Cs2O (R-3m), (11-20) surface, 10.7 Å film by PBE => IP 2.11 eV
In$_{2}$Ga$_{3}$As$_{5}$(1 0 0) (Imm2, No. 44), 8.4 Å thick layer by PBE => IP 4.94 eV
CdSiCTe(11$\bar{2}$0) (R3m, No. 160), 7.8 Å thick layer by PBEsol => IP 5.10 eV
beta-NaFeO2-type LiGaS$_{2}$(0 1 0), 7.9 Å thick layer by PBEsol => IP 6.38 eV